Q: What does r2SCAN+rVV10 give for the etch reaction LiF(s) + DME(g) → LiF(DME)(g) (DME = 1,2-dimethoxyethane) of crystalline LiF (space group Fm-3m)?
A: The overall reaction energy per atom removed is 1.77 eV.

Q: What does LAK on r2SCAN geometries give for an O atom (bonded to 1 In and 2 Ga; 3.41 Å from the defect) at interstitial H (charge -1; as H on metal; nearest metals Ga at 1.6 Å, Zn at 2.1 Å, In at 2.8 Å, Zn at 3.0 Å and Zn at 3.2 Å) in amorphous indium gallium zinc oxide with an atomic ratio of In:Ga:Zn = 1:2:1 (remark: such values missed their lab check; a learned potential made the glass; usually not the lowest form at this charge)?
A: The quadrupole coupling C_Q of ¹⁷O is 5.43 MHz.

Task: estimate the harmonic transition-state theory on rev-vdW-DF2 result for the dissociation of BH2N(C(CH3)(NCH3))(CH3)* into Me-amd* and BH2* on Co(0001) (Me-amd: N,N'-dimethylacetamidinate) (remark: this method missed its lab check on barriers; a lower, chelated state may have been missed).
Answer: log10 of the forward rate constant in s⁻¹ (200 °C) 5.0, log10 of the forward rate constant in s⁻¹ (300 °C) 6.6 and log10 of the forward rate constant in s⁻¹ (400 °C) 7.7

Q: What does B3LYP-D4/C-PCM give for the intermediate of the Ti(OH)F2-OTi(OH)3 + HCl reaction (TiO2 cluster model, Ti–O cleavage, in water) (3 further explicit waters, etchant at 1 mol/L, its parts already together, a path on which the metal first binds the new group; at this point: with the bond whole and a new group other than water on the metal)?
A: The Ti-O distance (bond to the leaving group) is 2.040 Å, the Ti-Cl distance (new bond) is 2.364 Å and the angle between the new bond and the bond to the leaving group is 165 degrees.

Q: What does r2SCAN+rVV10 give for a Pbcn Hf0.5Zr0.5O2 (101) slab in vacuum (8 cation layers) (indices based on a 4.9 × 5.7 × 5.2 Å unit cell, layered Hf/Zr ordering, 3 adsorbed H2O per face, 41 Å² surface cell) (remark: not checked against measurements; sensitive to the arrangement of H)?
A: The magnitude of the difference between its faces' vacuum levels is 0.01 eV.

Task: estimate the rev-vdW-DF2 result for SiH3Cl/acac-covered CoSi2(111) (Si-terminated, 3.4 acac/nm²) (1.49 nm² cell, acac: acetylacetonate) (remark: the layer has a lower arrangement that the search missed).
Answer: longest Si-H bond length within the adsorbate 1.49 Å and Si-Cl bond length within the adsorbate 2.08 Å

Task: estimate the DFT-PBEsol result for the band of the C-H stretch of CH3 bonded to N (the lower in wavenumber of 2 such; 2 modes per cell) at the reacting site before the step NMe2* → MeN=CH2* + H* (earlier: NMe2 is adsorbed alone) on clean Mo(110) surface (supercell cross-section 1.1 nm²) (remark: not checked against measurements).
Answer: infrared intensity (per cell, field normal to the surface) 12 km/mol

Q: What does DFT (r2SCAN) give for the aluminum recoil atom in aluminum fluoride (α-AlF3, PKA with 6 F neighbours, 176-atom cell, T = 0 K, launched ~3° off [10-10], 40° off the nearest bond, impact parameter 1.1 Å with the F atom 1.4 Å ahead, one run, PKA energy 81 eV) (remark: not checked against measurements)?
A: The energy stored in the relaxed damage is 7.59 eV.

Q: What does optB88-vdW on rev-vdW-DF2 geometries give for an ordered monolayer of the thiol C2H6S (R-SH → RS* + ½ H2, R = ethyl) on bare Ir(111) surface (grafting density 5.24 molecules/nm², 1 per simulation cell) (remark: not checked against measurements; a thicker slab probably binds a little more strongly)?
A: The reaction energy per molecule (from the uncoated surface and the gas, negative if favourable) is -1.70 eV.

Task: estimate the PBEsol ΔSCF on r2SCAN+rVV10 geometries result for an O atom (bonded to H and C, and to Zn of the surface; donating an H bond to F) of intact adsorbed iPrOH on fluorinated wurtzite ZnO(10-10), with 11.9 F per nm² (coverage 0.75 per nm²) (remark: not checked against measurements; the surface is metastable, as it has a lower form; a bond of the surface opens).
Answer: core-level O 1s binding-energy shift (relative to O bonded to H and C in gaseous iPrOH) 1.08 eV

Q: What does hybrid DFT (HSE06) give for a nearest-neighbor In_Sn–N_O pair in rutile tin dioxide (space group P4_2/mnm) (lowest-energy structure taken separately for each charge) (remark: the pair may not be bound; the supercell may bias an open shell's anisotropy; not checked against measurements)?
A: The slope of the formation energy with tensile biaxial strain in the (001) plane (charge -1, Fermi level at the valence band top) is -118 meV/% and the slope of the formation energy with tensile strain under uniaxial stress along [100] (charge -1, Fermi level at the valence band top) is -25 meV/%.

Q: What does ωB97M-V with measured sublimation enthalpies and rev-vdW-DF2's formation energy of the solid give for the reaction 3/2 [Cu(Me-amd)]2(g) + 3 [Al(CH3)2Cl]2(g) → Cu3Al(s) + 3 Al(Me-amd)Cl2(g) + 2 Al(CH3)3(g) + 6 CH3(g) (Me-amd: N,N'-dimethylacetamidinate) (remark: this method missed its lab check)?
A: The reaction enthalpy at 298 K is 7.84 eV.

Task: estimate the hybrid DFT (HSE06) result for a nearest-neighbor Ca_Al–Vac_Al pair in wurtzite aluminum nitride (space group P6_3mc) (spin state with total moment 1 μB for defect charge -1 and 2 μB for defect charge -2, metastable form of the defect at charge -2) (remark: a lower electronic state was found; the pair isn't bound at some charges; such values missed their lab check).
Answer: relaxation energy (charge -1, from the geometry of charge -2) 1.24 eV, Huang Rhys factor (charge -1, from the geometry of charge -2) 26, effective phonon energy (charge -1, along the -1/-2 configuration coordinate) 43 meV, relaxation energy (charge -2, from the geometry of charge -1) 1.22 eV, Huang Rhys factor (charge -2, from the geometry of charge -1) 24 and effective phonon energy (charge -2, along the -1/-2 configuration coordinate) 45 meV

Task: estimate the HSE06 on r2SCAN geometries result for an O atom (bonded to 2 In and 1 Ga; to 2 In and 2 Ga without the defect; 2.41 Å from the defect) at an O vacancy (charge 0; the missing O was bonded to 1 In and 2 Ga; nearest metals Ga at 1.6 Å, In at 1.7 Å, Ga at 2.2 Å, Zn at 2.9 Å and In at 3.1 Å) in amorphous In-Ga-Zn oxide (In:Ga:Zn = 2:3:1) (remark: such values missed their lab check; a learned potential made the glass; the sign means little, as η is near 1).
Answer: quadrupole coupling C_Q of ¹⁷O -4.92 MHz

Task: estimate the DFT (r2SCAN) result for an P atom inserted into amorphous Ti38B25N37 (relaxation started from the biggest holes in the network, averaged over sites) (remark: this method missed its lab check; a learned potential made the glass; some hops don't start from their lowest state; single hops understate the barrier to diffusion).
Answer: barrier of the easiest single hop 1.42 eV and solution energy at the easiest hop's saddle (against bulk P) 2.05 eV

Task: estimate the DFT (r2SCAN) result for a near-interface O vacancy complexed with 2 F atoms at Al2O3/cation-terminated In0.5Ga0.5As(001) (0.1 Å into the In0.5Ga0.5As from interface 1, its upper cation-terminated (001) face against Al2O3) (remark: one site in one model; one charge is only metastable; a nearby site is lower; a lower state of another sort isn't counted; the same calculation in HSE06 missed its lab check).
Answer: transition level above valence band of In0.5Ga0.5As (0/-2) 0.79 eV

Task: estimate the HSE06 on r2SCAN geometries result for an O atom (bonded to 3 In and 1 Zn; 3.34 Å from the defect) at an O vacancy (charge 0; the missing O was bonded to 2 In and 2 Zn; nearest metals Zn at 1.6 Å, Zn at 1.8 Å, In at 1.8 Å, In at 2.5 Å and Zn at 3.7 Å) in amorphous In-Ga-Zn oxide (In:Ga:Zn = 3:1:1) (remark: such values missed their lab check; a learned potential made the glass; the sign means little, as η is near 1).
Answer: quadrupole coupling C_Q of ¹⁷O 1.50 MHz

Q: What does r2SCAN+rVV10 give for a Pbcn ZrO2 (001) slab in vacuum (6 cation layers) (hkl in the 5.0 × 5.6 × 5.2 Å cell setting, 1 H2O/28 Å² adsorbed on each face) (remark: not checked against measurements; the Pbcn crystal isn't quite a minimum; it may have no barrier to the lower form; only metastable)?
A: The change from the bulk in the spacing between cation layers 1 and 2 (counted from the surface, mean of both faces) is 2.1 %, the change from the bulk in the spacing between cation layers 2 and 3 (counted from the surface, mean of both faces) is -0.4 % and the change from the bulk in the spacing between cation layers 3 and 4 (counted from the surface, mean of both faces) is 1.2 %.

Q: What does transition-state theory on RPBE with r2SCAN+rVV10's prefactor give for an isolated Au adatom at the A step of stepped Re(0001) (square microfacet) (remark: the same calculation in r2SCAN+rVV10 missed its lab check on barriers)?
A: The rate per path of descending the step by a hop (25 °C) is 3.8e+10 s⁻¹.

Q: What does DFT (r2SCAN) give for a nearest-neighbor C_Si–F_C pair in 4H-silicon carbide (hk configuration, Si(h) and C(k) sites, total magnetic moment 0 μ_B for q = +1 and 1 μ_B for q = 0) (remark: may be a broken-symmetry spin state; this method missed its lab check)?
A: The transition level above valence band (+1/0) is 1.62 eV and the transition level below conduction band (+1/0) is 0.99 eV.

Q: What does DFT (r2SCAN) give for an extra Ir atom in fluorosilicate glass (SiOF) with 7% F (charge 0, mean over cells) (remark: the glass is a bond-switching model)?
A: The Bader charge of Ir (at the transition state of migration) is -0.05 e.

Q: What does ωB97M-V/SMD//B3LYP-D4 give for the aqueous cleavage of the Al-O bond of AlCl2(H2O)-OAl(OH)2(H2O) (a cluster model of Al2O3) by F⁻ (3 further explicit waters, etchant at 1 mol/L, a path on which the metal first binds the new group) (remark: this method missed its lab check; includes the metal's uptake of water; the metal may hold too few waters; forms with a further bridge, which can be much lower, were left out)?
A: The electronic energy of the reactant complex relative to the separated reactants is -115.3 kJ/mol, the electronic energy of the first transition state relative to the separated reactants (Al-F forms and H transfer) is -82.2 kJ/mol, the electronic energy of the intermediate relative to the separated reactants (with the bond whole and a new group other than water on the metal) is -151.3 kJ/mol, the electronic energy of the second transition state relative to the separated reactants (Al-O breaks) is -99.2 kJ/mol and the electronic energy of the product complex relative to the separated reactants is -139.8 kJ/mol.

Q: What does DFT (r2SCAN) give for interphase-boundary diffusion of S along coincidence-matched Cu(111)/Al-terminated α-Al2O3(0001) (coincidence-site match of 13:4 surface cells, θ = 13.9°, Al2O3 strain -4.2%, -4.2%) (remark: this method missed its lab check; an idealized interface; metastable, as the host can rebuild around the defect; the cell's two interfaces act on each other across the thin layer)?
A: The energy of the S interstitial or interstitialcy above the most stable state of S there is 0.76 eV.

Q: What does DFT (r2SCAN) give for Cu on the Mo site at the (114)[1-10] symmetric tilt grain boundary in C11b MoSi2 (Mo substitutional site, 0.5 Å off the boundary plane, 1 solute/0.81 nm²) (remark: not checked against measurements)?
A: The segregation energy from a substitutional site in bulk MoSi2 (negative if bound) is -1.06 eV.

Q: What does rev-vdW-DF2 give for the reaction Ni(acac)2* → Ni(acac)* + acac* on Ni/Si-terminated NiSi(111) precovered with 2.6 N(CH3)2 per nm² (1.54 nm² cell, acac: acetylacetonate) (remark: this method missed its lab check on clean surfaces' barriers; the layer rearranges into a higher form than its reference, and a lower one may exist; a lower path may have been missed; any barrier to entering the layer is left out; DFT didn't follow the whole path)?
A: The energy of the transition state relative to the gas-phase reactant is -0.88 eV.

Task: estimate the hybrid DFT (HSE06) result for a nearest-neighbor N_O–Vac_Mg pair in B1 magnesium oxide (charge -1, spin 1, about C2v symmetry, nucleus: O with 6 Mg at 2.09 to 2.11 Å, 3.01 Å from the atom with the most spin, mean of 2 alike) (remark: the sign means little, as η is near 1).
Answer: quadrupole coupling eQVzz/h of ¹⁷O -0.31 MHz and field-gradient asymmetry η 0.91

Q: What does hybrid DFT (HSE06) give for Mg on Si's site next to interstitial Na in α-quartz SiO2 (space group P3221) (in its lowest form at each charge) (remark: the supercell may bias an open shell's anisotropy; depends on the cell's size; it may have changed its form; not checked against measurements)?
A: The transition level above the valence band top at -2% biaxial strain in the (001) plane (0/-1) is 2.172 eV.

Task: estimate the r2SCAN+rVV10 result for the reaction AlEt3 → AlEt2* + Et* (dissociative adsorption) on clean Si(100) with a buckled-dimer p(2×2) reconstruction (slab area 1.18 nm² per cell) (remark: not checked against measurements).
Answer: adsorption energy before reaction (negative if bound) -1.46 eV, reaction energy (from the separated reactants to the product) -3.01 eV and reaction energy (from the separated reactants to the product, at the best site found) -3.32 eV

Task: estimate the HSE06 ΔSCF on r2SCAN+rVV10 geometries result for a C atom (in C5H7O2; bonded to 3 H and C; one of 2 alike) of reacted acetylacetone (enol) (split into C5H7O2 (on Ti) and H (on O)) on bare rutile TiO2(110) (coverage 0.87 per nm²) (remark: other products may be lower).
Answer: core-level C 1s binding energy (from the vacuum level of the adsorbate-free surface, calibrated to one measured line) 290.92 eV

Task: estimate the r2SCAN with a full core hole result for the O atom (of those within 4 Å) whose 1s level changes most at an O vacancy (charge +2) in a-InGaO (In:Ga = 2:1) (remark: such values missed their lab check; a learned potential made the glass; some sites aren't minima in HSE06; some sites include a lasting rearrangement of the glass).
Answer: onset of the O K-edge absorption (where the cross-section reaches 0.25 Mb, with 1 eV broadening, calibrated to ZnO's measured peak, mean over the 5 sites where it's bonded to 3 In) 531.30 eV, onset of the O K-edge absorption (where the cross-section reaches 0.25 Mb, with 1 eV broadening, calibrated to ZnO's measured peak, mean over the 6 sites where it's bonded to 3 In and 1 Ga) 531.60 eV, onset of the O K-edge absorption (where the cross-section reaches 0.25 Mb, with 1 eV broadening, calibrated to ZnO's measured peak, mean over the 4 sites where it's bonded to 1 In and 2 Ga) 532.31 eV, centroid of the O K-edge absorption (over 528 to 548 eV, with 1 eV broadening, calibrated to ZnO's measured peak, mean over 35 sites) 538.49 eV, centroid of the O K-edge absorption (over 528 to 548 eV, with 1 eV broadening, calibrated to ZnO's measured peak, lowest of 35 sites) 537.92 eV and centroid of the O K-edge absorption (over 528 to 548 eV, with 1 eV broadening, calibrated to ZnO's measured peak, highest of 35 sites) 538.96 eV

Task: estimate the r2SCAN+rVV10 result for a gain peak (mostly the Mo-N stretch of N bonded to Mo and Si) in the infrared difference spectrum (after less before, reacting groups only, field normal to the surface, 20 cm-1 line width) of the step N-H* + MoF6 → N-MoF5* + HF on β-Si3N4(0001) functionalized with NH2 at 6.0/nm² and NH at 6.0/nm² (supercell cross-section 1.5 nm²) (remark: such values missed their lab check in r2SCAN+rVV10; other bonds also changed, which the equation doesn't show; the product may have lower forms).
Answer: harmonic wavenumber 1107 cm-1

Q: What does r2SCAN+rVV10 give for an isolated slab with 6 metal-atom layers built from bulk P21/c ZrO2 in the (-111) orientation (2×1 in-plane supercell, bare slab, 2 Y replacing Zr plus 1 O vacancy in a 89 Å² cell, dopants in the film's middle layers) (remark: not checked against measurements)?
A: The solution energy (taking up bixbyite Y2O3 and giving off monoclinic ZrO2) is 0.752 eV per Y and the magnitude of the change on doping in the vacuum-level step is 0.14 eV.